Computed values

Tl(OH)F2·H2O (space group Cm), (110) surface by r2SCAN+rVV10 -> γ_surf 0.52 J/m²
SnZn₂₆Te₂₇(110) slab (space group F4̄3m) by r2SCAN+rVV10 -> γ_surf 0.38 J/m²